Computed values

Calculations on C replacing N at the 180° (21-30) DW in wurtzite-phase AlN (kinked IDB* (one kink per 2½ cells) advancing by kink motion, +4% biaxial strain in the plane normal to the polar axis, defect charge -1, wall area per defect 83 Å²) with r²SCAN+rVV10 yield a shortest bond of C (at its best place at the wall) of 1.92 Å, a Bader charge of C (at its best place at the wall) of -3.11 e, a shortest bond of C (in its preferred domain) of 1.93 Å and a Bader charge of C (in its preferred domain) of -3.09 e.